{"compound": "PbCd5S4Se2", "space_group": "P3m1, #156", "method": "DFT-PBEsol", "remark": "doubtful", "average ε_∞": 7.020, "mean long-wavelength refractive index": 2.650}
{"compound": "In2Ga2Al3As7", "space_group": "R3m", "method": "DFT-r2SCAN", "harmonic average of the effective mass of holes over crystal directions [m_0]": 0.179}
{"compound": "SnMn2ZnO6", "space_group": "R3, #146", "method": "DFT-HSE06", "mean atomic volume [Å³/atom]": 11}
{"compound": "Ir2As2TeSe", "space_group": "P21, #4", "method": "PET-OMat-S (machine-learned potential)", "v_t (polycrystal) [km s⁻¹]": 2.882, "Θ_D (elastic) [K]": 355.0}
{"compound": "Pd2Nb5Hf", "space_group": "Immm, #71", "system": "(100) in-plane biaxial strain of +2%", "method": "DFT-r2SCAN", "remark": "without LO-TO splitting", "ω_max(Γ) [1/cm]": 215}
{"compound": "half-Heusler TiIrAs", "space_group": "F-43m", "system": "+0.5% biaxial strain in the (001) plane", "method": "DFT (LDA)", "mean atomic volume [Å³/atom]": 17}
{"compound": "AuFeF6", "space_group": "R-3, #148", "system": "(10-10) in-plane biaxial strain of +0.8%", "method": "DFT-PBEsol", "mean atomic volume [Å³/atom]": 15}
{"compound": "Ga4B2As5Sb", "space_group": "P3m1, #156", "method": "PET-MAD-S 1.6 (machine-learned potential)", "remark": "without LO-TO splitting", "ω_max(Γ) [1/cm]": 597}
{"compound": "Nb2AlLuO8", "space_group": "Cm, #8", "method": "DFT-HSE06", "formation enthalpy [eV atom⁻¹]": -3.0}
{"compound": "NiCuSb", "space_group": "P4/nmm, #129", "method": "PBEsol+DMFT", "maximum dynamically screened moment of a d shell in the paramagnetic state [μB]": 0.071, "highest instantaneous on-site magnetic moment of the d electrons [μB]": 0.953, "mass enhancement m*/m": 1.224}
{"compound": "PtScMg", "space_group": "Cmcm, #63", "system": "(001) in-plane biaxial strain of -3%", "method": "DFT-PBEsol", "mean atomic volume [Å³/atom]": 18}
{"compound": "Ga2PtRhTi2", "space_group": "P-6m2, #187", "method": "OFR2", "remark": "doubtful: it includes the strain energy of another functional's geometry", "formation enthalpy [eV atom⁻¹]": -0.8}
{"compound": "Cu2YLaO2Te2", "space_group": "P4mm, #99", "method": "MACE-MPA-0 (machine-learned potential)", "remark": "without LO-TO splitting", "ω_max(Γ) [1/cm]": 418}
{"compound": "In4Ni4BiSb3", "space_group": "P-43m", "method": "DFT-r2SCAN", "mean atomic volume [Å³/atom]": 20}
{"compound": "Ag5Cu2", "space_group": "C2/m, #12", "system": "lattice parameters set to Pt2Ag5 values", "method": "DFT-r2SCAN", "average nearest-neighbor distance [Å]": 2.765, "average nearest-neighbor distance at the 12-coordinate Cu site [Å]": 2.839}
{"compound": "BaAl3", "space_group": "Pmmm", "method": "LDA+SOC", "mean density of states in a window of roughly ±0.2 eV centred on E_F [states/eV per atom]": 0.347}